DFT results

ordered W0.5Mo0.5Se0.5Te1.5 in Pm; LAK (remark: doubtful: it includes the strain energy of another functional's geometry); E_f: -0.1 eV/atom
ordered Mg0.5Zn1.5BeSe3 in P31m; LDA; E_f: -0.8 eV/atom
Al2BGaN4 in Ama2; PBE+D3(BJ) (remark: doubtful: it includes the strain energy of another functional's geometry); E_f: -1.0 eV/atom
CaCrO4 in I41/amd; GGA-PBE (remark: doubtful: it includes the strain energy of another functional's geometry); E_f: -2.4 eV/atom; vs observed: formation enthalpy -1379 kJ/mol, or -2.382 eV/atom (tetragonal)
ordered In0.5Ga0.5Sb in F-43m; PET-MAD-S 1.6 (machine-learned potential); E_f: -0.2 eV/atom
rutile SnO2 in P42/mnm; r²SCAN; E_f: -1.9 eV/atom; vs observed: formation enthalpy -581 kJ/mol (tetragonal, 293 K)
AlBInN3 in Cmcm; rev-vdW-DF2; E_f: -0.4 eV/atom
CdO4SnZn2 in Pm; optB88-vdW; E_f: -1.5 eV/atom
BeSSe2Zn2 in P3m1; r²SCAN; E_f: -0.9 eV/atom
As2CSe5Si in P3m1; LDA (remark: doubtful: it includes the strain energy of another functional's geometry); E_f: 0.4 eV/atom
AsSe4Ta in Cmmm; GGA-PBEsol; E_f: -0.2 eV/atom
ordered Ga0.2Al0.8 in I4/mmm; GGA-PBE; E_f: 0.0 eV/atom
S6SnW2 in P3m1; PW91 (remark: doubtful: it includes the strain energy of another functional's geometry); E_f: -0.5 eV/atom
InGaAlN3 in P3m1; AM05 (remark: doubtful: it includes the strain energy of another functional's geometry); E_f: -0.6 eV/atom
InPbPt5 in P4/mmm; r²SCAN; E_f: -0.3 eV/atom
HgZnS2 in P4/mmm; GGA-PBEsol; E_f: -0.2 eV/atom